At the GGA-PBEsol level, a (110)-oriented ordered Mg0.5Cd0.5Te surface (Pmc21) (11.9 Å thick film) shows a surface energy σ of 0.29 J/m^2. At the HSEsol level, MgSSe3Zn3 (P3m1) shows a calculated energy band gap of 2.55 eV. At the r²SCAN level, the (101) surface of Fe4CoSi (P4/mmm) (10.6 Å film) shows a surface energy σ of 2.40 J/m^2. According to LDA, D019 Ni3Sn (remark: doubtful: the average over energy may be far from the value at the Fermi level itself, and can even change the other way) has a near-Fermi-level density of states (DOS, window half-width ≈ 0.4 eV) of 0.858 states/eV per atom. At the HSEsol level, Mo5Pt2Ti (P-4m2) shows a near-Fermi-level density of states (DOS, window half-width ≈ 0.4 eV) of 0.742 states/eV per atom. At the r2SCAN+rVV10 level, a neutral vacant O site (VO) in BaFeIO6 (P312) (27-atom supercell, elemental reference states) (remark: not the ground state) shows a formation enthalpy of 2.11 eV. According to LDA, neutral antisite Ga on the Sb sublattice (GaSb) (site 1 of 4) in Al5GaSb6 (Pmm2) (48 atoms/cell) has a maximum site-projected spin moment of 0.000 μ_B. At the GGA-PBEsol level, an As-for-Se substitution (AsSe) in Ga2SeTe2 (Cc) (1 of 6 replaced) shows a net spin magnetization integrated over the cell of 0.988 μ_B and a maximum site-projected spin moment of 0.345 μ_B. At the PBEsol+U level, a (110)-oriented F8Fe2Hf surface (I-42m) (3.5 Å thick film) shows a maximum site-projected spin moment of 3.738 μ_B. According to r²SCAN, O8Sb2TaV (Cm) has a volume of 13.1 Å^3/atom. At the HSE level, AlPtTh (P-62m) (remark: doubtful: it includes the strain energy of another functional's geometry) shows a formation enthalpy of -1.25 eV atom⁻¹. At the GGA-PBEsol level, FeIr9Sn8 (Cm) (pair in the far arrangement) shows a near-Fermi-level density of states (DOS, window half-width ≈ 0.4 eV) of 0.519 states/eV per atom, a spin polarisation of the electronic states near the Fermi level of -2.74 %, a net spin magnetization integrated over the cell of 7.644 μ_B, a maximum site-projected spin moment of 3.102 μ_B and a pair interaction energy E_int (negative values indicate attraction) of 0.054 eV. At the PET-OMat-S (machine-learned potential) level, a Hg-for-Al substitution (HgAl) (site 2 of 2) in D022 Al3Nb (1 of 27 replaced) shows a substitutional energy of 1.24 eV. According to GGA-PBEsol, Sc2AlB3N6 (P31m) has a hole eff. mass (directional harmonic avg.) of 1.245 m_e and a Γ-point frequency of the computational cell's topmost phonon branch of 1070 cm-1. According to optB88-vdW, a neutral vacant C site (VC) (next to 2 Hf and 4 Ti) in C2Hf3N3Ti2 (Imm2) (50-atom supercell, elemental reference states) (remark: doubtful: it includes the strain energy of another functional's geometry) has a formation enthalpy of 1.39 eV. At the HSE level, Cl2CrI (Cmcm) (remark: not the ground state) shows a hole eff. mass (directional harmonic avg.) of 3.479 m_e and a maximum site-projected spin moment of 2.961 μ_B. At the GGA-PBEsol level, Zn substituting for Cd in Mg3CdSe4 (P-43m) (1 in 8) shows a substitutional energy of -0.11 eV. At the GGA-PBEsol level, a Li-for-Co substitution (LiCo) in CoTi (Pm-3m) (1 of 16 replaced) shows a near-Fermi-level density of states (DOS, window half-width ≈ 0.4 eV) of 1.115 states/eV per atom, a spin polarisation of the electronic states near the Fermi level of 13.30 % and a maximum site-projected spin moment of 0.785 μ_B. According to GGA-PBEsol, a neutral Sb-on-Mg antisite in CaMgSb2 (Pmmn) (32-atom cell) has an average outward displacement of the defect's nearest neighbors of 0.108 Å and a maximum change in position of a host atom of 0.219 Å. At the r²SCAN level, Li2RaSnSe4 (I-42m) shows a hole eff. mass (directional harmonic avg.) of 0.841 m_e. At the r2SCAN+SOC level, a Li-for-Pd substitution (LiPd) in LaPdPt4 (P-6m2) (1 of 6 replaced) shows a near-Fermi-level density of states (DOS, window half-width ≈ 0.4 eV) of 0.623 states/eV per atom. At the r2SCAN+D3(BJ) level, a (11-20)-oriented IO6PtRb surface (P312) (10.4 Å thick film) shows an IP of 6.38 eV. According to HSEsol, In2P2Sr (R-3m) has a calculated energy band gap of 0.75 eV. At the PBEsol+D3(BJ) level, a (110)-oriented CeIn4Pd surface (Cmcm) (4.4 Å thick film) shows a near-Fermi-level density of states (DOS, window half-width ≈ 0.2 eV) of 2.181 states/eV per atom and a maximum site-projected spin moment of 0.892 μ_B.